* monoclinic Ga<sub>2</sub>O<sub>3</sub>, complex of a F-on-O substitution and a Li-on-Ga substitution (F<sub>O</sub>–Li<sub>Ga</sub>), charge 0, spin 1/2, on the Ga site with 4 O at a mean 1.84 Å and the O site with 3 Ga at a mean 1.91 Å, about C1 symmetry, nucleus: Ga with 4 O at 1.82 to 1.89 Å, 1.89 Å from the atom with the most spin: r2SCAN on HSE06 geometries (remark: the isotropic part lacks core polarization; in a test radical the isotropic part was over 25% off the all-electron value) A<sub>iso</sub>(⁶⁹Ga) -82.2 MHz, axial hyperfine coupling constant b of ⁶⁹Ga (with A∥ = a + 2b) 1.44 MHz
* alpha-GaN, complex of a B-on-Ga substitution and a Mn-on-Ga substitution (B<sub>Ga</sub>–Mn<sub>Ga</sub>), charge -1, spin 5/2, about C1 symmetry, nucleus: Ga with 4 N at 1.91 to 1.96 Å, 3.17 Å from the atom with the most spin, mean of 2 alike: DD-PBE0 on HSE06 geometries (remark: the isotropic part lacks core polarization) A<sub>iso</sub>(⁶⁹Ga) 8.81 MHz, axial hyperfine coupling constant b of ⁶⁹Ga (with A∥ = a + 2b) 0.63 MHz